First-principles data

## IGZO (P2/m), nearest-neighbor F(O)–Li(Zn) pair, Ga and Zn ordered in rows, charge +2, spin 1, on the O site with 3 In and 1 Zn at a mean 2.12 Å, about C1 symmetry, nucleus: Ga with 5 O at 1.87 to 2.11 Å, 1.91 Å from the atom with the most spin
DD-PBE0 on HSE06 geometries results
nuclear quadrupole coupling constant (NQCC) of gallium-69: -16.1 MHz
net spin within the atom's Voronoi cell: -0.011 electrons

## vitreous SiO2, one Xe atom, diffusion bottleneck of a single cell, in an Si9O9 ring, centered 2.21 Å from the closest atom of the guest-free glass, closest contact d(Xe–O) = 2.81 Å
r2SCAN+rVV10 results
remark: a learned potential made the glass
jump distance: 6.3 Å
maximum net displacement of a glass atom in the jump over the barrier: 0.8 Å
single-jump E_a from the less stable side (coarser settings): 1.98 eV
barrier height of that single hop above the lower of its two minima, at coarser numerical settings: 2.88 eV

## CH3NHC* → CH2NHC* + H* on Ru(10-11)
RPBE//rev-vdW-DF2 results
reaction barrier measured from the adsorbed reactant: 0.93 eV

## MoCl5 adsorbed on Mo(110) with a precoverage of 10.7 NH nm⁻², 1.12 nm² of surface per periodic cell
r2SCAN+rVV10//rev-vdW-DF2 results
remark: the same calculation in rev-vdW-DF2 missed its lab check on clean surfaces; the layer rearranges into a higher form than its reference, and a lower one may exist; an adsorbed state may be short-lived; it may split as it lands
change in adsorption energy relative to the clean surface (positive = weaker binding): 3.36 eV

## diamond cubic silicon (Fd-3m), nearest-neighbor v(Si)–F(i) pair, spin-polarized, total moment 0 μB at charge state +1 and 1 μB at charge state 0
r²SCAN results
generalized coordinate change ΔQ, charge states +1/0: 4.20 amu^½ Å
largest shift in atomic position between the relaxed +1 and 0 charge states: 0.41 Å

## (111) face of aluminum with one indium atom incorporated substitutionally in its first atomic layer
RPBE on rescaled rev-vdW-DF2 geometries results
remark: the same calculation in rev-vdW-DF2 missed its lab check on pure metals
substitution energy of In for Al (In referenced to gas-phase InH3 minus 3/2 H2, Al to solid Al): -1.76 eV
seg. energy (ref. like site at depth 4.7 Å, negative favors this site): -0.85 eV

## BCl3 on a fluorinated monoclinic HfO2(001) slab with 7.6 F in bridging sites per nm², undissociated, 0.95 molecules/nm²
HSE06-D3//r2SCAN+rVV10 results
remark: not checked against measurements; partly dissociated, with a bond stretched by over 18%; one of several forms of this termination; the surface is metastable, as it has a lower form
binding energy to the surface (negative if bound): -1.55 eV

## hydroxylated α-Al2O3(0001) with a bridging OH density of 15.3 nm⁻², band of the skeletal bend at C bonded to three C (2 modes per cell) at the reacting site after the step O-H* + Hf(MeCp)2Me(OMe) → O-Hf(MeCp)2(OMe)* + CH4, cell covering 1.4 square nanometres
GGA-PBEsol results
remark: not checked against measurements; the product may have lower forms; rough, from few k-points
absolute IR intensity A per cell (E ∥ surface, both directions summed): 84 km/mol